Simulation summary

[optB86b-vdW] wurtzite cadmium sulfide (P63mc, hexagonal): energy of formation = -0.70 eV/atom; vs observed: formation enthalpy = -161.9 kJ/mol (single crystal, 298 K)
[HISS] MnB2GeO6 (R-3, rhombohedral), opposite spins on successive (10-10) layers: largest spin moment on one atom = 4.533 μB, energy relative to the ferromagnetic start = -0.82 meV per Mn atom
[HSE06] Ni3Pt (P63/mmc), on the lattice of Ni3Fe: density of states within about 0.2 eV of the Fermi level = 0.322 states/eV per atom, spin polarisation near the Fermi level = -34.26 %, largest spin moment on one atom = 0.979 μB
[GAM] Ti2Ta5 (I4/mmm): volume = 18.1 Å³/atom